Simulation summary

WC run on GaZn5 [P-6m2], ε = -4.5% along [1-100], all other strain components zero (remark: doubtful) finished: E_strain = 18.14 meV/atom
GGA-PBEsol run on TiHfS2Se2, free-standing 2D crystal, εxx = +1.5%, other strain components zero, x ∥ shortest lattice vector finished: E_strain = 1.536 meV/atom, 2D uniaxial stress σ (positive in tension) = 1.050 N/m
PET-OMAD-S (machine-learned potential) run on Ge3N4 [P31c], +2% biaxial strain in the (10-10) plane finished: E_strain = 9.841 meV/atom, average in-plane normal stress (+ tensile, − compressive) = 6.296 GPa
PET-OMat-S (machine-learned potential) run on Sn4S5Se3 [Cm], -1% biaxial strain in the (001) plane finished: E_strain = 1.384 meV/atom, average in-plane normal stress (+ tensile, − compressive) = -0.894 GPa
r2SCAN+D3(BJ) run on tantalum iridium telluride [Pmn21], under biaxial strain of +1% in the (001) plane finished: E_strain = 1.650 meV/atom, average in-plane normal stress (+ tensile, − compressive) = 0.655 GPa
EAM (force field) run on W3Mo4 [Fmmm], +0.8% biaxial strain in the (001) plane finished: E_strain = 3.068 meV/atom, average in-plane normal stress (+ tensile, − compressive) = 3.843 GPa
PET-OMat-S (machine-learned potential) run on TlAlF4 [I4/mcm], +1.5% biaxial strain in the (110) plane finished: E_strain = 2.376 meV/atom, average in-plane normal stress (+ tensile, − compressive) = 1.659 GPa
MACE-MPA-0 (machine-learned potential) run on ordered Hf0.5Ti0.5Si2 [Amm2], ε = +2% along [100], all other strain components zero finished: E_strain = 6.172 meV/atom, stress along the uniaxial loading direction (positive for tension) = 6.319 GPa
GGA-PBEsol run on GeSi3 [P-4m2], +3.6% biaxial strain in the (100) plane, other dimensions held finished: E_strain = 33.44 meV/atom, average in-plane normal stress (+ tensile, − compressive) = 6.710 GPa
PET-MAD-S 1.6 (machine-learned potential) run on rocksalt scandium nitride [Fm-3m], ε = +2.4% along [110], all other strain components zero finished: E_strain = 7.990 meV/atom, stress along the uniaxial loading direction (positive for tension) = 9.360 GPa
GGA-PBE run on zincblende cadmium sulfide, under uniaxial strain of +1.5% in the [111] direction finished: E_strain = 1.122 meV/atom, stress along the uniaxial loading direction (positive for tension) = 1.031 GPa
r²SCAN run on Sn2PbBaO6 [P4/mmm], under uniaxial strain of +0.8% in the [110] direction finished: E_strain = 0.582 meV/atom, stress along the uniaxial loading direction (positive for tension) = 1.927 GPa
BKS (force field) run on beta-tridymite silica [P63/mmc], [1-100]–[11-20] shear strain: +1.5% finished: E_strain = 0.605 meV/atom, σ_shear = 0.764 GPa
SevenNet-0 (machine-learned potential) run on CuCo2Ru [Cm], +3% (100) biaxial strain, out-of-plane dimension fixed finished: E_strain = 26.32 meV/atom, average in-plane normal stress (+ tensile, − compressive) = 10.84 GPa
GFN1-xTB (tight binding) run on GaInPAs [P-4m2], -3.6% (110) biaxial strain, out-of-plane dimension fixed finished: E_strain = 32.00 meV/atom, average in-plane normal stress (+ tensile, − compressive) = -6.370 GPa
PET-OMat-S (machine-learned potential) run on In3P2As [I-4m2], under biaxial strain of +0.8% in the (100) plane finished: E_strain = 1.229 meV/atom, average in-plane normal stress (+ tensile, − compressive) = 0.882 GPa